Formula, System, Functional, Remark, Result
the gas-phase reaction Si(NH2)4 → Si(NH2)3 + NH2, -, PBE0-D3(BJ), -, length of the Si-N bond to the dissociating ligand before dissociation 1.718 Å; cumulative Wiberg-Mayer bond order of the leaving ligand to the remaining fragment 0.84; relaxed stretching force constant of the bond being broken 396 N/m; Bader charge of the leaving ligand in the reactant -0.79 e; electronic bond dissociation energy without fragment relaxation 481 kJ/mol
oxygen vacancy with added hydrogen and fluorine near the interface between amorphous SiO₂ and amorphous InGaZnO₄ (model 2), 0.5 Å into the amorphous InGaZnO4 from interface 1, DFT-HSE06, one site in one model; includes a wider rearrangement of the stack; a lower structure may be missing; not checked against measurements, binding energy (positive if bound) relative to a free H atom and a free F atom (charge +2 before and after) 8.43 eV; binding energy (positive if bound) relative to a free H atom and a free F atom (Fermi level at the VBM of amorphous InGaZnO4) 8.43 eV; binding energy (positive if bound) relative to a free H atom and a free F atom (Fermi level at mid-gap of amorphous InGaZnO4) 8.43 eV; binding energy (positive if bound) relative to a free H atom and a free F atom (Fermi level at the CBM of amorphous InGaZnO4) 8.43 eV
4H-SiC (P63mc) with Ge on 2.08% of the Si sites (1.0×10²¹ cm⁻³), "periodic array of neutral dopants, site beside 4 C (hexagonal), at the undoped r2SCAN lattice, a competing form, moved to the site beside 4 C (quasi-cubic), site symmetry 3m", DFT-r2SCAN, not checked against measurements, total-energy difference from the preferred dopant configuration with site point group 3m 0.04 eV; mean NN distance dNN of Ge 1.956 Å; min. NN distance of Ge 1.955 Å; maximum nearest-neighbor (NN) distance d_max of Ge 1.957 Å; displacement of the Ge atom from its ideal lattice site 0.01 Å
gaseous HfCl4(NH3), name: amminetetrachlorohafnium, PBE0-D3(BJ)//ωB97X-D3(BJ), not checked against measurements, vertical ionisation energy (VIE) 10.67 eV; adiabatic IE 9.84 eV; electron affinity at the fixed neutral geometry 0.38 eV; EA_adiab 0.74 eV; VDE (anion) 1.62 eV
scission of CH₃NCH* into CH₃NC* and H* on γ-TiAl(110) terminated by Al, -, RPBE//rev-vdW-DF2, -, activation energy from the adsorbed reactant 0.25 eV
an extra K atom in amorphous MgAl2O4, "charge +1, mean over cells", DFT-r2SCAN, not checked against measurements; a learned potential made the glass; a lower path may be missing, ΔE‡ for 10 Å migration from the lowest-energy site 3.66 eV
unsupported 8-cation-layer (111) slab cleaved from ferroelectric o-Hf₀.₅Zr₀.₅O₂ (Pca21), "polar axis c, Hf and Zr in alternate planes, with 4 × (O replaced by 2 F) on each face per 45 Å² cell", PBEsol on r2SCAN+rVV10 geometries, not checked against measurements; includes the effect of the field from its faces' net charge, "slab excess energy over the bulk crystal and isolated HF and H₂O at 0 K, divided by the combined area of both faces -0.662 J m-2; relative energy ΔE with the bulk m-phase (P21/c) and isolated HF and H₂O at 0 K as reference states -61.9 meV per cation; reaction energy relative to the bare film per O replaced by 2 F, consuming HF and releasing H₂O (negative if favorable) -1.488 eV"
H on O's site in a stack of monoclinic HfO2(001) between TaC(001) electrodes, "1.9 Å from the electrode's outer plane at interface 1, at a site bonded to 2 Hf + 1 Ta, 7.5×10¹³ per cm²", DFT-r2SCAN, one site in one model; includes another atom's leaving its site; includes a wider rearrangement of the stack; not checked against measurements, "ΔEf at the gate-electrode Fermi level, H₂ and O₂ molecules as references 4.28 eV"